Cl:Si(111) surface, reaction AsH3(g) + Cl* → AsH2* + HCl(g) (exchange with a surface group; the two bonds swap partners) at a surface Si atom, lateral cell size 1.15 nm²
functional: rev-vdW-DF2//r²SCAN+rVV10
remark: not checked against measurements
pre-reaction adsorption energy (negative = energetically favorable): -0.15 eV
reaction energy after byproduct desorption, relative to the separated reactants: 0.33 eV
ΔE (separated reactants → adsorbed products, before desorption): 0.16 eV
desorption energy of the gaseous byproduct: 0.17 eV

amorphous SiO2 with 1.4 free OH per nm², ligand transfer O* + Htfac → O-H* + tfac* (tfac = trifluoroacetylacetonate), which hands tfac to a top Si atom (originally bonded to 4 O), 1.45 nm² cell
functional: RPBE//r²SCAN+rVV10
remark: not checked against measurements; one patch of a glass that a learned potential made; the site is in a strained three-membered ring; the surface is metastable, as it has a lower form
adsorption energy of the reactant in the initial state, negative when bound: 0.19 eV
reaction energy (from the separated reactants to the product, in the surface's lowest form found): -0.15 eV

Cl-terminated Si(001)-(2×1), reaction SiH4(g) + Cl* → SiH3* + HCl(g) (exchange with a surface group; the two bonds swap partners) at a surface Ge atom next to Si, lateral cell area of 2.36 nm²
functional: ωB97M-V//r²SCAN+rVV10
remark: not checked against measurements
ΔE_ads before reaction (negative if bound): -0.16 eV

β-Si3N4 (0001) surface with NH2 and NH densities of 6.0 and 6.0 nm⁻², respectively, reaction N-Ti(NMe2)3* + NH3 → N-Ti(NH2)(NMe2)2* + HNMe2 (co-reactant's ligand exchange; following N-H* + Ti(NMe2)4 → N-Ti(NMe2)3* + HNMe2; the grafted Ti is bonded to one NH of the surface), lateral cell area of 1.50 nm²
functional: ωB97M-V//r²SCAN+rVV10 with a CCSD(T) cluster correction
remark: not checked against measurements
ΔE_ads before reaction (negative if bound): -0.39 eV
net reaction energy including product desorption, from separated reactants to separated products: 0.08 eV
reaction energy ΔE, separated reactants → adsorbed products (before desorption): 0.25 eV